a Si dangling bond (backed by three Si) near the interface of HfO2 on Si(001), 0.6 Å into the Si from interface 1, the upper (001) face of Si against HfO2, total charge +1, reaction: Si-H + H in a bond of the channel → bare Si + H2
functional: HSE06
remark: one path at one site in one model; this method missed its lab check
initial-state energy relative to the isolated neutral dangling bond, gas-phase H2 and a hole at the Si valence-band maximum: -0.59 eV
TS energy vs. isolated DB⁰ + H2(g) + h⁺ at the Si VBM: 1.90 eV
final-state energy relative to the isolated neutral dangling bond, gas-phase H2 and a hole at the Si VBM: 0.06 eV